sapphire (alumina), Hf-Mg pair (Hf_Al–Mg_Al), charge +1, spin 1/2, about C1 symmetry, nucleus: O with 4 Al at 1.89 to 2.07 Å, 2.37 Å from the atom with the most spin
functional: HSE
l = 1 component of the spin population in the atom's PAW sphere: 0.257 electrons

wurtzite gallium nitride in P6_3mc, No. 186, Mn-P pair (Mn_Ga–P_N), charge +2, spin 1, about C3v symmetry, nucleus: Ga with 3 N at 1.92 Å and 1 P at 2.27 Å, 3.7 Å from the atom with the most spin, mean of 3 alike
functional: PBEsol on HSE06 geometries
⁶⁹Ga quadrupole coupling constant: 20.1 MHz
site spin magnetisation (Voronoi-cell integration): 0.015 electrons

initially clean asymmetric-dimer Ge(100)-p(2×2) with O added to a coverage of 0.8 × 10¹⁴ atoms/cm², recoil ejection of Ge from the surface, Ge launched straight out along the surface normal, E_recoil = 6.258 eV, 2×Ge-Ge + 1×Ge-O bonds, 0.07 Å under the highest atom, A = 1.28 nm², T = 0 K, one run
functional: r2SCAN molecular dynamics
ΔPE at 163.88 fs: 3.74 eV
ΔPE at 208.88 fs: 3.71 eV

amorphous In-Ga-Zn oxide (In:Ga:Zn = 10:1:1), Ga atom (bonded to 4 O at 1.82 to 1.89 Å), defect-free, quenched sample 5
functional: r2SCAN with semicore states
remark: such values missed their lab check; a learned potential made the glass
⁷¹Ga quadrupole coupling C_Q (eQV_zz/h): -19.5 MHz

Pb-substituted 3C-SiC (F-43m) at a doping level of 1.5×10²¹ atoms/cm³ (3.12% of C lattice positions), neutral dopants in a periodic supercell, undoped r2SCAN lattice parameters, without SOC
functional: HSE06 on r2SCAN geometries
remark: not checked against measurements; the valence band edge is ill-defined
shift of the lowest VBM sublevel (doped − undoped): -0.324 eV
spectral weight carried by the lowest component of the split valence band maximum: 75 %
doping-induced shift of the second-lowest VBM-derived level: 1.286 eV
spectral weight in the next-to-lowest level arising from valence band edge splitting: 20 %

RuO4 adsorbed on the hydroxylated (110) surface of rutile SnO2 carrying 4.7 terminal and 4.7 bridging OH per nm², 0.78 intact molecules per nm²
functional: r2SCAN+rVV10
shortest donor-H-to-acceptor distance in O-H···O hydrogen bonds from the surface: 2.23 Å
largest change in Ru–O bond distance upon adsorption: 0.004 Å

reaction AlH(hfac)* → AlH* + hfac* on Al/Cu-terminated θ-CuAl2(101), hfac: hexafluoroacetylacetonate
functional: optB88-vdW//rev-vdW-DF2
remark: the same calculation in rev-vdW-DF2 missed its lab check; the saddle has no imaginary mode on a rigid slab
reaction barrier measured from the adsorbed reactant: 1.53 eV

Ga vacancy near the Al2O3/As-terminated In0.5Ga0.5As(001) interface, 2.4 Å into the In0.5Ga0.5As from interface 2, lower As-terminated (001) In0.5Ga0.5As surface against Al2O3, 4 As nearest neighbours
functional: r²SCAN
remark: one site in one model; the defect moves or rebonds away from this site; not converged with the cell's size; the same calculation in HSE06 missed its lab check
effective correlation energy U (negative for negative-U behavior), charge state +2: -1.41 eV
effective correlation energy U (negative for negative-U behavior), charge state +1: 1.87 eV
effective correlation energy U (negative for negative-U behavior), charge state 0: -0.49 eV
effective correlation energy U (negative for negative-U behavior), charge state -1: 0.79 eV
effective correlation energy U (negative for negative-U behavior), charge state -2: -0.61 eV

Si(001)-(2×1):H surface with SB steps of the rebonded type, bare only at the reaction site, reaction SiH3Cl(g) → SiH2Cl* + H* (dissociative adsorption) at the two atoms of the upper terrace's last dimer (bare Si and bare Si), A = 4.73 nm² per surface cell
functional: r2SCAN+rVV10
zero-point vibrational contribution to the activation energy out of the adsorbed precursor state: -0.01 eV
zero-point correction to ETS, with the separated reactants as the zero of energy: 0.00 eV
zero-point energy correction to the adsorption energy before reaction: 0.01 eV
zero-point correction to ΔE_rxn, from the separated reactants to the product: 0.03 eV

elementary step Ni(CH2CHCH2)2(ads) → Ni(CH2CHCH2)(CH2CCH2)(ads) + H(ads) on SiCl-precovered (8.6 nm⁻²) δ-Ni2Si(100) with Ni termination, indexed in the b < a < c setting, in-plane cell area 1.05 nm²
functional: harmonic transition-state theory on r2SCAN+rVV10//rev-vdW-DF2
remark: the same calculation in rev-vdW-DF2 missed its lab check on clean surfaces' barriers; the surface itself rearranges; the layer rearranges into a lower form than its reference; an adsorbed state may be short-lived; the layer has a lower arrangement that the search missed; the layer rearranges into a higher form than its reference, and a lower one may exist; the barrier may be too low, as DFT didn't follow the whole path
300 °C reverse rate constant per site at unit coverages, log10(k/s⁻¹): -21.1

oxygen vacancy close to the Si(001)–SiO2 interface in structural model 3, 1.8 Å from interface 1 in a-SiO2, coordinated by 2 Si
functional: HISS
remark: one site in one model; shallow levels aren't counted
stable charge q for EV ≤ EF ≤ EC of Si: 0.00 e

amorphous SiO_x (x = 1.5) in a supercell of composition Si44O66, one NH3 molecule
functional: PBE0-D3(BJ) on r2SCAN+rVV10 geometries
remark: not checked against measurements; the glass is a bond-switching model; for the intact gas, which may also react with the glass; in some cells a lower path may be missing, or the gas only turns or shifts at the saddle, or one of the path's saddles is unconfirmed, so the barrier may be too low
median of ETS − E_gas for permeation over 5 cells (TS: highest point of the easiest path through the glass, gas: free-gas reference state): 0.72 eV
activation energy for diffusion, from the most stable site to the top of the easiest path through the glass (median of 5 cells): 1.40 eV

N on O's site in amorphous Ga-Zn oxide (Ga:Zn = 2:1), mean over 6 sites with 3 Ga around the replaced O
functional: HSE
remark: a learned potential made the glass; not checked against measurements, and a related check on crystals missed; a single hole may be bound too weakly
transition level ε(0/+) measured down from the CBM: 1.52 eV
transition level ε(-/0) measured down from the CBM: 1.55 eV
transition level ε(0/+) measured from the VBM: 1.51 eV
transition level ε(-/0) measured from the VBM: 1.48 eV

MoOCl4* → MoCl4* + O* on Si-terminated Mo3Si(110) with 8.9 Si/nm² preadsorbed, in-plane cell area 1.35 nm²
functional: r2SCAN+rVV10//rev-vdW-DF2
remark: the same calculation in rev-vdW-DF2 missed its lab check on clean surfaces' barriers; the surface itself rearranges; only an estimate, as no saddle converged
apparent activation energy relative to the gas-phase reactant: -1.31 eV

La substituting for Hf at the (-111) twin boundary in monoclinic HfO2, substituting for Hf 2.0 Å from the boundary plane, charge -1, one solute atom per 1.32 nm²
functional: r²SCAN
remark: not checked against measurements; no finite-size charge correction; the two grains differ in potential
ΔE_seg from a substitutional site in bulk HfO2 (negative = attractive): -0.81 eV

non-crystalline Ga-Zn oxide of metal composition Ga:Zn = 1:1, O atom (bonded to 1 Ga and 2 Zn at 1.80 to 1.96 Å), undefected host, quenched structure no. 4
functional: r2SCAN with semicore states
remark: such values missed their lab check; a learned potential made the glass
¹⁷O quadrupole coupling constant (C_Q): 5.46 MHz